WCl5 adsorbed on α-cristobalite SiO2(101) with 2.4 OSiMe3 and 2.4 OH per nm² (coverage 0.61 per nm², intact) was studied in RPBE-D3//r2SCAN+rVV10 (remark: not checked against measurements; distant slab atoms move, so it may depend on the cell's size; one of several forms of this termination), where its adsorption energy, defined as E(adsorbate/surface) − E(surface) − E(free adsorbate) equals -0.56 eV.

Within rev-vdW-DF2//r2SCAN+rVV10, MeOH adsorbed on Si(100)-(2×1), with one OH and one H on each dimer, and every OH on the same side of the row (0.85 intact molecules per nm²) (remark: not checked against measurements) is found to have an adsorption energy, defined as E(adsorbate/surface) − E(surface) − E(free adsorbate) of -0.74 eV.